First-principles data

## amorphous SiO<sub>2</sub> with a surface OH density of 4.1 nm⁻², band of the Si-O stretch of OH bonded to Si (the higher in wavenumber of 2 such; one mode per cell) at the reacting site before the step O-H* + O-HfI3* → (O)2HfI2* + HI (earlier: HfI4 binds at O-H and loses I as HI), cell area 1.5 nm²
DFT-PBEsol results
remark: such values missed their lab check in r2SCAN+rVV10; one small patch, and a learned potential made the glass
harmonic frequency ω: 1035 cm-1

## NH<sub>2</sub>/H-terminated Si(100)-(2×1) (one of each per dimer, all NH<sub>2</sub> on the same side of the dimer row), band of the N-C stretch of CH2 bonded to C and N (mixed with the N-C stretch of CH3 bonded to N; the higher in wavenumber of 2 such; 3 modes per cell) at the reacting site after the step N-H* + Hf(NEtMe)4 → N-Hf(NEtMe)3* + HNEtMe, cell area 1.2 nm²
r2SCAN+rVV10 results
remark: the product may have lower forms
intensity-weighted band center in the harmonic approximation: 1173 cm-1
harmonic band position after H → D exchange: 1163 cm-1

## hydroxylated (-111) face of monoclinic-phase HfO<sub>2</sub> with singly coordinated OH at 2.3 nm⁻² and bridging OH at 2.3 nm⁻², band of the twist of CH2 bonded to two C (mixed with the twist of CH2 bonded to C and Si; one mode per cell) at the reacting site after the step O-H* + Si(nPr)Cl3 → O-Si(nPr)Cl2* + HCl, cell area 1.3 nm²
DFT-PBEsol results
remark: such values missed their lab check in r2SCAN+rVV10; the product may have lower forms
harmonic frequency ω: 1266 cm-1

## pristine β-Si<sub>3</sub>N<sub>4</sub>(0001), band of the N-C stretch of CH3 bonded to N (mixed with the N-C stretch of CH2 bonded to C and N; the higher in wavenumber of 2 such; one mode per cell) at the reacting site after the step Hf(NEtMe)4 → Hf(NEtMe)3* + NEtMe*, cell area 1.5 nm²
r2SCAN+rVV10 results
remark: such values missed their lab check in r2SCAN+rVV10; the product may have lower forms
harmonic frequency ω: 1035 cm-1
harmonic band position after H → D exchange: 866 cm-1

## calcium fluoride in Fm-3m, No. 225, interstitial H adjacent to interstitial H, charge 0, D3d symmetry, local vibrational mode: the 3rd highest of 3, mainly a rattling of the whole H2 molecule
DFT (r2SCAN) results
harmonic frequency ω: 618 cm-1
wavenumber ν̃ in the harmonic approximation for ²H on both H sites of the defect: 465 cm-1

## wurtzite gallium nitride in P6<sub>3</sub>mc, No. 186, substitutional Li on the Ga site adjacent to substitutional P on the N site, charge -2, C3v symmetry, local vibrational mode: the 3rd highest of 7, mostly of atoms other than the defect's Li, 2-fold degenerate
PBEsol at r2SCAN's lattice results
remark: may lie within the host's longitudinal optical band
harmonic frequency ω: 729 cm-1

## beta-silicon carbide, C-on-Si antisite defect adjacent to substitutional N on the C site, 3C polytype, charge 0, C3v symmetry, local vibrational mode: the only one, mostly of atoms other than the defect's C and N, 2-fold degenerate, in a phonon gap
RPBE at r2SCAN's lattice results
remark: its lab check passed, but had no case like this
harmonic frequency ω: 707 cm-1

## amorphous InGaZnO4 with 6.9 OH per nm², band of the Ga-O stretch of O bonded to Ga and Si (mixed with the antisymmetric Si-O stretch of O bonded to Ga and Si; the higher in wavenumber of 2 such; one mode per cell) at the reacting site after the step O-H* + O-SiMe2(NMe2)* → (O)2SiMe2* + HNMe2 (earlier: SiMe2(NMe2)2 binds at O-H and loses NMe2 as HNMe2), 1.2 nm² cell
DFT-PBEsol results
remark: such values missed their lab check in r2SCAN+rVV10; one small patch, and a learned potential made the glass; the product may have lower forms
harmonic frequency ω: 552 cm-1